Simulation summary

SevenNet-l3i5 (machine-learned potential) run on Ru₂CoAl₃ in Cmmm finished: mean atomic volume = 13 Å³ per atom